DFT results

1. ordered Hf<sub>0.5</sub>Zr<sub>0.5</sub>O<sub>2</sub> (Pc, no. 7), O-site vacancy neighboring W on the Hf site (V<sub>O</sub>–W<sub>Hf</sub>), polar orthorhombic phase, Hf and Zr in alternate (001) planes, charge -2, on the O site with 2 Zr at 2.04 to 2.16 Å and 1 Hf at 2.13 Å, atom: O with 1 W at 2.04 Å, 1 Zr at 2.10 Å and 1 Hf at 2.13 Å, 2.0 Å from the defect: r²SCAN ΔSCF (remark: such values missed their lab check) core-level O 1s binding-energy shift (relative to the same site in the perfect crystal) -0.41 eV, core-level O 1s binding-energy shift (relative to the mean over O's sites in the perfect crystal) -0.63 eV, initial-state part of the O 1s shift (relative to the same site in the perfect crystal) -0.18 eV, final-state (screening) part of the O 1s shift (relative to the same site in the perfect crystal) -0.23 eV
2. amorphous InGaZnO4 with 6.9 OH per nm², O atom (in C2H7O3Sn; bonded to C and Sn, and to In of the surface) of the adsorbed product of the step O-Sn(OMe)3* + H2O → O-Sn(OH)(OMe)2* + MeOH (earlier: Sn(OMe)4 monomer binds at O-H and loses OMe as MeOH), coverage 0.86 per nm²: r²SCAN ΔSCF on r²SCAN+rVV10 geometries (remark: not checked against measurements; one small patch, and a learned potential made the glass; the surface is metastable, as it has a lower form; the product may have lower forms) core-level O 1s binding-energy shift (relative to O bonded to C and Sn in gaseous Sn(OMe)4) -0.81 eV, initial-state part of the O 1s shift (relative to O bonded to C and Sn in gaseous Sn(OMe)4) 0.38 eV, final-state (screening) part of the O 1s shift (relative to O bonded to C and Sn in gaseous Sn(OMe)4) -1.19 eV
3. low-cristobalite SiO<sub>2</sub> (101) facet terminated by single silanols at 4.9/nm², O atom (in C2H6ClO3Si; bonded to 2 O) of the adsorbed product of the step O-SiMe2Cl* + O3 → O-SiMeCl(OOOMe)* (earlier: SiMe2Cl2 binds at O-H and loses Cl as HCl), adsorbate coverage of 0.61 per nm²: HSE06 ΔSCF on r²SCAN+rVV10 geometries (remark: not checked against measurements; the product may have lower forms; less sure, as electrons probably drifted into a level that the hole pulls down) core-level O 1s binding-energy shift (relative to O bonded to 2 O in gaseous O3) -6.44 eV
4. amorphous InGaZnO_x (In/Ga/Zn molar ratio 3/2/1), O atom (neighbours Ga at 1.84 Å (which has 5 O), In at 2.03 Å (5 O), In at 2.15 Å (6 O)), quenched structure 4, no defects: r²SCAN ΔSCF (remark: not checked against measurements; a learned potential made the glass) core-level O 1s binding-energy shift (relative to its element's mean in the defect-free film) -0.15 eV
5. bilayer of a-Al<sub>2</sub>O<sub>3</sub> on top of a-InGaZn<sub>4</sub>O<sub>7</sub>, O atom (bonded to 2 Al at 1.78 to 1.81 Å and 1 Zn at 2.20 Å; 4.1 Å from the defect's centre; 0.6 Å into the amorphous Al2O3 from the interface) at an O vacancy with 2 N in place of 2 O beside it (charge +3; spin moment 1 μB; 1.3 Å into the amorphous Al2O3 from the interface) in a stack: r²SCAN ΔSCF on HSE06 geometries (remark: atoms' shifts narrowly missed their lab check; one small model of the interface; the mean of any spin-split line; includes a wider rearrangement of the stack; atoms move off their sites) core-level O 1s binding-energy shift (relative to the mean line inside the amorphous Al2O3 without the defect) 0.42 eV
6. zincite (zinc oxide), S on the O site neighboring Na on the Zn site (S<sub>O</sub>–Na<sub>Zn</sub>), charge +1, atom: O with 1 S at 1.73 Å, 2 Zn at 2.06 to 2.08 Å and 1 Na at 2.19 Å, 1.6 Å from the defect: r²SCAN ΔSCF (remark: such values missed their lab check) core-level O 1s binding-energy shift (relative to the perfect crystal) 1.53 eV, initial-state part of the O 1s shift (relative to the perfect crystal) 1.52 eV, final-state (screening) part of the O 1s shift (relative to the perfect crystal) 0.01 eV
7. amorphous In-Zn oxide (In:Zn = 1:2), O atom (neighbours Zn at 2.00 Å (which has 4 O), Zn at 2.03 Å (5 O), In at 2.13 Å (5 O), In at 2.19 Å (5 O)), defect-free, quenched sample 3: LAK ΔSCF on r²SCAN geometries (remark: not checked against measurements; a learned potential made the glass) core-level O 1s binding-energy shift (relative to its element's mean in the defect-free film) 0.11 eV
8. monoclinic ZrO<sub>2</sub>(010) slab contacted on both sides by TiN(001), with a surplus of 5.5 O atoms nm⁻², O atom (bonded to 1 Mg at 2.06 Å and 3 Zr at 2.10 to 2.30 Å; bonded to the added Mg; 4.4 Å into the monoclinic ZrO2(010) from the electrode's outer plane) at Mg on Zr's site (3.2 Å into the monoclinic ZrO2(010) from the electrode's outer plane) in a stack: r²SCAN ΔSCF (remark: atoms' shifts narrowly missed their lab check; one small model of the interface; includes a wider rearrangement of the stack) core-level O 1s binding-energy shift (relative to the same atom without the defect) -0.19 eV